Calculated properties

formula, symmetry, method, result
Y3Ni2Ge2, Immm, r²SCAN, mean Bader basin volume (Y) 16.5 Å³; mean Bader basin volume (Ni) 18.8 Å³; mean Bader basin volume (Ge) 28.5 Å³
tetragonal Br2 Rb2 S2 U1, I4/mmm, r2SCAN+rVV10, electron effective mass 5.00 m_e
tetragonal Au1 In5 Te8, P-42m, r2SCAN+rVV10, electron mass (in the ab plane) 0.10 m_e; electron mass (along c) 0.15 m_e
triclinic F8 Hg2 Li1 Rb1, P-1, r²SCAN, "sizes of spin moments (with spin-orbit coupling, Hg) 0.33 μB; sizes of spin moments (with spin-orbit coupling, F) 0.15 μB"
Na2Li2CeO4, C2/m, r2SCAN shifted to the HSE06 gap, refractive index at 589 nm (at 19° from a) 1.72; refractive index at 589 nm (along b) 1.81; refractive index at 589 nm (at 57° from c) 1.86
C4H7O3N, Pc, r2SCAN+rVV10, "electrons per atom (filled shells, C 2p) 2.5; band centre from the valence band top (filled shells, C 2p) -4.65 eV; electrons per atom (filled shells, H 1s) 0.6; band centre from the valence band top (filled shells, H 1s) -5.37 eV; electrons per atom (filled shells, O 2p) 4.7; band centre from the valence band top (filled shells, O 2p) -3.01 eV"
tetragonal Ca2 Fr3 H7, I4/mmm, r²SCAN, formation energy -0.43 eV/atom
tetragonal In2 Pt9 Zr1, P4/mmm, r²SCAN, calculated band gap 0.00 eV
orthorhombic Au2 C2 La5, Pbam, r²SCAN, volume 26.3 Å³/atom
tetragonal Au4 In4 Sr1, P4_2/nmc, r²SCAN, states at the Fermi level 0.38 per eV per atom
rhombohedral F6 Na1 Ru1, R-3, r²SCAN, largest spin moment within a sphere 1.63 μB
cubic Bi1 C1 La3, Pm-3m, r2SCAN+rVV10, states at Fermi level with spin-orbit coupling 0.73 per eV per atom